Computed values

Q: What does PBEsol give for As2 K1 Mg4 P1 (space group P4/mmm) (at 2 gigapascals)?
A: The theoretical E$_g$^dir is 0.916 eV.